Computed values

According to r²SCAN, the XPS Al 2p signal of orthorhombic Ta4AlC2 (Cmcm) (reference: aluminium, in space group 225) has a core-level binding energy referenced to the Fermi level of 71.38 eV, a core-level shift of -1.32 eV, an initial-state contribution to the core-level shift of -1.53 eV and a final-state part of the XPS binding energy shift of 0.21 eV.

According to r²SCAN, the Nb 3d core level of Nb2Al (P42/mnm) (reference: niobium, in space group 229) has a core-level binding energy referenced to the Fermi level of 202.63 eV, a core-level shift of 0.33 eV, an initial-state contribution to the core-level shift of 0.33 eV and a final-state part of the XPS binding energy shift of 0.00 eV.

At the r²SCAN level, the C 1s core level of V4GaC3 (P63/mmc) (reference: graphite, in space group 194) shows a core-level binding energy referenced to the Fermi level of 282.61 eV, a core-level shift of -1.79 eV, an initial-state contribution to the core-level shift of -0.53 eV and a final-state part of the XPS binding energy shift of -1.26 eV.

At the r²SCAN level, the XPS Ti 2p signal of cubic AlTi3N4 (Pm-3m) (reference: titanium, in space group 194) shows a core-level binding energy referenced to the Fermi level of 454.76 eV, a core-level shift of 0.96 eV, an initial-state contribution to the core-level shift of 1.15 eV and a final-state part of the XPS binding energy shift of -0.19 eV.

At the r²SCAN level, the XPS Mn 2p signal of cubic MnCu3 (Pm-3m) (reference: ferromagnetic MnP, in space group 62) shows a core-level binding energy referenced to the Fermi level of 638.90 eV, a core-level shift of 0.20 eV, an initial-state contribution to the core-level shift of -0.28 eV and a final-state part of the XPS binding energy shift of 0.49 eV.

At the HSE level, the B 1s core level of CrB-type VB (Cmcm) shows a core-level binding energy referenced to the Fermi level of 187.35 eV.

At the r²SCAN level, the XPS In 3d signal of Heusler Cu2ZrIn (reference: indium, in space group 139) shows a core-level binding energy referenced to the Fermi level of 443.95 eV, a core-level shift of 0.05 eV, an initial-state contribution to the core-level shift of -0.05 eV and a final-state part of the XPS binding energy shift of 0.10 eV.

At the r²SCAN level, the XPS As 3d signal of tetragonal CaNi2As2 (I4/mmm) (reference: arsenic, in space group 166) shows a core-level binding energy referenced to the Fermi level of 40.94 eV, a core-level shift of -0.76 eV, an initial-state contribution to the core-level shift of -0.58 eV and a final-state part of the XPS binding energy shift of -0.18 eV.

At the r²SCAN level, the XPS Ni 2p signal of tetragonal Mg2Ni (I4/mcm) (reference: NiAl, in space group 221) shows a core-level binding energy referenced to the Fermi level of 852.09 eV, a core-level shift of -0.71 eV, an initial-state contribution to the core-level shift of -0.67 eV and a final-state part of the XPS binding energy shift of -0.03 eV.

At the r²SCAN level, the Al 2p core level of TiAl3 (I4/mmm) (reference: aluminium, in space group 225) shows a core-level binding energy referenced to the Fermi level of 72.13 eV, a core-level shift of -0.57 eV, an initial-state contribution to the core-level shift of -0.77 eV and a final-state part of the XPS binding energy shift of 0.20 eV.

According to r²SCAN, the XPS Si 2p signal of cubic Ti7SiN8 (Fm-3m) (reference: silicon, in space group 227) has a core-level binding energy referenced to the Fermi level of 101.41 eV, a core-level shift of 2.62 eV, an initial-state contribution to the core-level shift of 3.33 eV and a final-state part of the XPS binding energy shift of -0.71 eV.

At the HSE level, the XPS La 3d5/2 signal of anti-ThCr2Si2-type La2BiO2 shows a core-level binding energy referenced to the Fermi level of 826.67 eV.

At the r²SCAN level, the XPS W 4f signal of tetragonal tungsten disilicide (I4/mmm) (reference: tungsten, in space group 229) shows a core-level binding energy referenced to the Fermi level of 31.37 eV, a core-level shift of -0.03 eV, an initial-state contribution to the core-level shift of -0.34 eV and a final-state part of the XPS binding energy shift of 0.31 eV.

According to HSE, the XPS Ta 4f7/2 signal of rock-salt tantalum nitride has a core-level binding energy referenced to the Fermi level of 23.93 eV.

According to r²SCAN, the Al 2p core level of MnFeAl2 (P4/mmm) (reference: aluminium, in space group 225) has a core-level binding energy referenced to the Fermi level of 72.01 eV, a core-level shift of -0.69 eV, an initial-state contribution to the core-level shift of -0.99 eV and a final-state part of the XPS binding energy shift of 0.30 eV.

At the r²SCAN level, the XPS Fe 2p signal of tetragonal Fe2MnAl (I4mm) (reference: LaFePO, in space group 129) shows a core-level binding energy referenced to the Fermi level of 707.19 eV, a core-level shift of 0.39 eV, an initial-state contribution to the core-level shift of 0.37 eV and a final-state part of the XPS binding energy shift of 0.01 eV.

At the r²SCAN level, the XPS Ru 3d signal of 4H-barium ruthenate (P63/mmc) (reference: ruthenium, in space group 194) shows a core-level binding energy referenced to the Fermi level of 280.78 eV, a core-level shift of 0.78 eV, an initial-state contribution to the core-level shift of 1.21 eV and a final-state part of the XPS binding energy shift of -0.43 eV.

At the HSE level, the XPS Sn 3d5/2 signal of antiperovskite Ba3SnO (Pm-3m) (remark: The crystal has few states at the Fermi level, so the lifted electron may raise that level in the supercell, and the energy with it. In r2SCAN such crystals' lines lay up to 0.8 eV above those with the electron taken out) shows a core-level binding energy referenced to the Fermi level of 481.39 eV.

At the r²SCAN level, the XPS Zr 3d signal of tetragonal ZrS (zirconium monosulfide) (P4/nmm) (reference: zirconium, in space group 194) shows a core-level binding energy referenced to the Fermi level of 179.61 eV, a core-level shift of 0.81 eV, an initial-state contribution to the core-level shift of 0.99 eV and a final-state part of the XPS binding energy shift of -0.18 eV.

At the r²SCAN level, the XPS Cr 2p signal of chromium aluminum carbide MAX phase (P63/mmc) (reference: chromium, in space group 229) shows a core-level binding energy referenced to the Fermi level of 573.75 eV, a core-level shift of -0.51 eV, an initial-state contribution to the core-level shift of -0.34 eV and a final-state part of the XPS binding energy shift of -0.18 eV.

According to r²SCAN, the XPS Si 2p signal of C49 titanium disilicide (Cmcm) (reference: silicon, in space group 227) has a core-level binding energy referenced to the Fermi level of 99.22 eV, a core-level shift of 0.43 eV, an initial-state contribution to the core-level shift of 0.79 eV and a final-state part of the XPS binding energy shift of -0.36 eV.

At the r²SCAN level, the Hf 4f core level of Hf5Te4 (I4/m) (reference: hafnium, in space group 194) shows a core-level binding energy referenced to the Fermi level of 14.31 eV, a core-level shift of 0.11 eV, an initial-state contribution to the core-level shift of 0.21 eV and a final-state part of the XPS binding energy shift of -0.10 eV.

At the r²SCAN level, the XPS B 1s signal of rhombohedral Ca3Co7B2 (R-3m) (reference: ZrB2, in space group 191) shows a core-level binding energy referenced to the Fermi level of 187.08 eV, a core-level shift of -0.82 eV, an initial-state contribution to the core-level shift of -0.43 eV and a final-state part of the XPS binding energy shift of -0.40 eV.

At the HSE level, the XPS B 1s signal of MoAlB MAB phase (Cmcm) shows a core-level binding energy referenced to the Fermi level of 188.77 eV.